First-principles data

When CoMn (space group Pm-3m) is calculated with DFT-r2SCAN, the ⟨q_Bader⟩(Mn) is 0.48 e and the ⟨q_Bader⟩(Co) is -0.48 e.
We ran r²SCAN+rVV10 on Zr2MnTl2S6 (space group C2/m) and found that its effective mass of holes in the [101] direction is 0.59 m₀, its effective mass of holes in the b direction is 3.4 m₀ and its effective hole mass 12° away from the [10−1] direction is 4.4 m₀.
When SnCdRb2Cl6 (space group R-3) is calculated with r²SCAN+rVV10, the theoretical minimum direct band gap with spin-orbit coupling is 3.03 eV.
When Co12Zr2P7 (space group P-6) is calculated with DFT-r2SCAN, the magnetization M is 0.35 Bohr magnetons per atom.
We ran DFT-r2SCAN on Ta2Nb6Mo (space group P-1) and found that its Nb–Mo nearest-neighbor distance is 2.76 Å, its smallest niobium–niobium separation d_min is 2.78 Å and its Ta–Nb nearest-neighbor distance is 2.83 Å.
When ZnCdK4Ge2 (space group C2/m) is calculated with DFT-HSE06, the theoretical direct band gap is 0.89 eV and the theoretical electronic band gap E_g with SOC included is 0.53 eV.
When Co2Ta2Mg (space group P4/mbm) is calculated with DFT-r2SCAN, the magnetization M is 0.00 Bohr magnetons per atom.
When AlFe5Mn2B2 (space group P4/mbm) is calculated with DFT-r2SCAN, the ΔH_f is -0.12 eV per atom.
When C2H4CuN8O2 (space group P-1) is calculated with r²SCAN+rVV10, the ΔH_f is -0.14 eV per atom.
When Y2ZnIn3 (space group P63/mmc) is calculated with DFT-r2SCAN, the mass per unit volume is 6.77 g/cc.
We ran DFT-r2SCAN on IrPd2Te4 (space group C2/m) and found that its CIE 1976 lightness is 79, its a* coordinate in CIELAB color space is 1, its CIE 1976 b* coordinate is 2 and its CIELAB chroma C* is 2.
When SrNi2Cu (space group R-3m) is calculated with DFT-r2SCAN, the unscreened plasma frequency is 4.63 eV, the square root of the mean-square Fermi velocity is 4.54 ×10⁵ m/s, the ρλ is 12.0 ×10⁻¹⁶ Ω m², the lowest free-carrier plasma energy is 2.73 eV, the maximum plasma frequency is 5.32 eV and the product of bulk resistivity and mean free path (ρ_0λ) along the optimal axis is 9.06 ×10⁻¹⁶ Ω m².
When Ir2MnNb (space group P4/mmm) is calculated with DFT-r2SCAN, the C11 is 304 GPa, the C12 is 128 GPa, the C13 is 209 GPa, the C33 is 412 GPa, the C44 is 139 GPa and the C66 is 123 GPa.
When RhNiW (space group Imm2) is calculated with DFT-r2SCAN, the 400–700 nm absorption cross section per volume of a sphere in water in the small-particle limit is 8.3 μm²/μm³ and the 700–1350 nm absorption cross section per volume of a sphere in water in the small-particle limit is 3.4 μm²/μm³.
We ran DFT-r2SCAN on CaPtAuAl2 (space group I4mm) and found that its shear modulus is 26.6 GPa, its Young modulus is 73.1 GPa, its Poisson's ratio (μ) is 0.37, its mass per unit volume is 8.27 g/cc, its hydrostatic bulk modulus is 95.1 GPa and its universal anisotropic index is 0.79.
When Rh6TiGe (space group P4/mmm) is calculated with DFT-r2SCAN, the atomic volume is 13.9 Å³ per atom.
When Cu3O2(SO4) (space group P21) is calculated with r²SCAN+U, the S–O nearest-neighbor distance is 1.46 Å and the Cu–O nearest-neighbor distance is 1.87 Å.
We ran DFT-r2SCAN on SmNiC2 (space group Amm2) and found that its atomic volume is 12.8 Å³ per atom.
When NiZr2Ge2 (space group C2/m) is calculated with DFT-r2SCAN, the electronic DOS at the Fermi energy is 0.58 per eV per atom.
We ran r²SCAN+SOC on Sr2SI2 (space group R-3m) and found that its valence-band spin splitting is 0.00 meV, its valence-band spin-splitting coefficient α is 0.00 eV Å, its conduction-band spin splitting Δ_c is 0.00 meV and its linear spin-splitting coefficient of the conduction band is 0.00 eV Å.
When Ge2OF5 (space group C2/m) is calculated with DFT-r2SCAN, the electron effective mass m* is 0.58 m₀.
When ZnAg3Mg2Sc2 (space group P-4m2) is calculated with DFT-r2SCAN, the electronic DOS at the Fermi energy is 0.60 per eV per atom.
We ran DFT-r2SCAN on CaY5Al3 (space group P63/mcm) and found that its modulus of the aluminum nuclear quadrupole coupling e²Qq/h is 2.44 MHz and its highest ν_NQR(Al) is 0.725 MHz.
We ran DFT-r2SCAN on Sn3Ru2Ti3 (space group P-62m) and found that its K_0 is 142 GPa.
We ran r²SCAN+U on Co2SiO4 (space group Imma) and found that its distance to the convex hull is 23 meV atom⁻¹ and its mass per unit volume is 5.03 g/cc. Experimentally, Co2SiO4 (Imma) has a density of 5.044 g/cm³ (β, wadsleyite type, X-ray density).
When Ba2IrAu (space group P21/m) is calculated with DFT-r2SCAN, the Re(ε) at 633 nm is 3.6 and the Im(ε) at 633 nm is 12.
When Zn2Zr2Hf (space group P4/mbm) is calculated with DFT-r2SCAN, the binding energy per atom relative to free atoms (SOC included) is 4.21 eV per atom.
When GaPdMgSc (space group F-43m) is calculated with DFT-HSE06, the theoretical energy gap is 0.00 eV.
We ran DFT-r2SCAN on In5IrZr (space group P4/mmm) and found that its CIE 1976 lightness is 77, its a* coordinate in CIELAB color space is 1, its CIE 1976 b* coordinate is 3 and its CIELAB chroma C* is 3.
We ran DFT-r2SCAN on Ga6InMg6 (space group Immm) and found that its interband contribution to ε_2 at 0.5 eV is 197, its interband contribution to ε_2 at 0.75 eV is 101, its interband contribution to ε_2 at 1 eV is 58, its interband contribution to ε_2 at 1.25 eV is 41, its interband contribution to ε_2 at 1.5 eV is 27 and its interband contribution to ε_2 at 2 eV is 14.
We ran DFT-r2SCAN on GaY2SbO7 (space group Imma) and found that its C44 is 88.9 GPa, its C55 is 105 GPa and its C66 is 116 GPa.
When Mn2WTi3 (space group P4/mmm) is calculated with DFT-r2SCAN, the Ti 3d orbital occupancy per atom is 2.9, the occupied Ti 3d band center relative to the Fermi level is -1.58 eV, the W 5d orbital occupancy per atom is 5.2, the occupied W 5d band center relative to the Fermi level is -1.80 eV, the Mn 3d orbital occupancy per atom is 5.7 and the occupied Mn 3d band center relative to the Fermi level is -2.41 eV.